Calculated properties

At the DFT-LDA level, Na2LiPSe4 in I-4 shows an electron effective mass of 0.73 electron masses.